rhombohedral ScSiSe$_{3}$ [R$\bar{3}$], at a temperature of 300 K by r²SCAN+rVV10 → intragrain lattice thermal conductivity along a for a grain size of 100 nm 6.1 W m-1 K-1, b-axis κ$_{ph}$ within one 100 nm crystallite 6.1 W m-1 K-1, intragrain lattice thermal conductivity along c for a grain size of 100 nm 0.78 W m-1 K-1